* CrFe2 in Fmmm, (001) surface, film thickness 11.8 Å: PBEsol (remark: not the ground state) mean nearest-neighbour distance 2.387 Å, z_max − z_min of the slab's atomic positions 9.762 Å, separation of the closest pair of atoms 2.378 Å
* Rh, (111) surface, film thickness 8.7 Å: PBEsol mean nearest-neighbour distance 2.647 Å, z_max − z_min of the slab's atomic positions 6.448 Å, separation of the closest pair of atoms 2.646 Å